{"compound": "the C54 TiSi2(001) / 6.8 S atoms per nm² / C54 TiSi2(001) junction", "system": "listed from the bottom up, close-packed rows parallel, with a the shortest axis and c the longest", "method": "r2SCAN + Landauer transport", "remark": "this method missed its lab check on sharp joins of pure metals; an idealized interface; a lower structure may exist", "specific resistance [fΩ m²]": 2.56, "mean electron reflection probability [%]": 57.9, "areal Landauer conductance [×10¹⁵ S/m²]": 0.2266}